an independent-particle absorption spectrum (r2SCAN+rVV10, shifted to HSE06's gap) predicts that Na2HgO2 (I4/mmm) has an electronic permittivity by independent particles of 3.84, a long-wave birefringence by independent particles of 0.399, a long-wave refractive index by independent particles of 1.96, a Abbe number of 17.8, a spread of the onset of absorption between polarisations of 0.20 eV and a calculated height of the onset of absorption above the band gap of 0.84 eV.
r2SCAN with independent particles and HSE06's gap gives HgTe2O5 (Pbcn) an electronic permittivity by independent particles of 4.29, a Abbe number of 18.9, a spread of the onset of absorption between polarisations of 0.08 eV, a limiting solar efficiency of a film 500 nm thick of 0.9 % and an absorption coefficient at 589 nm of 0.00 per μm.
r2SCAN+rVV10 with independent particles and HSE06's gap gives ThCr2Si2-type BaCu2S2 an electronic permittivity by independent particles of 7.69, a spread of the onset of absorption between polarisations of 0.43 eV, a limiting solar efficiency of a film 500 nm thick of 32.6 % and an absorption coefficient at 589 nm of 4.14 per μm.
r2SCAN with independent particles and HSE06's gap gives CsLuCdSe3 (Cmcm) an electronic permittivity by independent particles of 5.28, a Abbe number of 12.1, a spread of the onset of absorption between polarisations of 0.18 eV, a limiting solar efficiency of a film 500 nm thick of 3.1 % and an absorption coefficient at 589 nm of 0.00 per μm.
an independent-particle absorption spectrum (r2SCAN, shifted to HSE06's gap) predicts that CaMg2N2 (P-3m1) has an electronic permittivity by independent particles of 4.85, a Abbe number of 15.1, a spread of the onset of absorption between polarisations of 0.08 eV and a calculated height of the onset of absorption above the band gap of 0.05 eV.
r2SCAN+rVV10 with independent particles and r2SCAN+rVV10's gap predicts that CsAuSe (Cmcm) (gap: own, wavelength: 589, thickness: 500) has an electronic permittivity by independent particles of 5.20.
r2SCAN+rVV10 with independent particles and HSE06's gap gives Hg2SnF4 (I4/m) an electronic permittivity by independent particles of 4.39, a spread of the onset of absorption between polarisations of 0.00 eV, a limiting solar efficiency of a film 500 nm thick of 19.1 % and an absorption coefficient at 589 nm of 0.00 per μm.
an independent-particle absorption spectrum (r2SCAN, shifted to HSE06's gap) predicts that SbOBr (P2_1/m) has an electronic permittivity by independent particles of 4.51, a spread of the onset of absorption between polarisations of 1.06 eV, a birefringence at 350 nm of 0.863, a refractive index at 350 nm of 2.47 and a calculated height of the onset of absorption above the band gap of 0.16 eV.